Simulation summary

formula  symmetry  case  functional  total-energy difference E − E_Cmmm [meV per atom]
Ta2Se5  P2/m, #10  -  PET-MAD-S 1.6 (machine-learned potential)  -7.38
chromium vanadate  Cmmm, #65  initialized in the P2/m phase  MACE-MPA-0 (machine-learned potential)  0.00